crystal, symmetry, functional, lowest optical-branch frequency at the BZ center (negative for an imaginary mode) [cm-1]
B5AlSb6, Cm, SevenNet-0 (machine-learned potential), 60.78
ZrTa2Nb2N5, R3m, PET-OMat-S (machine-learned potential), 74.92
NiH, P42/mmc, PBEsol, 82.59
CdTi4P4S, I4/mmm, MACE-MPA-0 (machine-learned potential), 59.17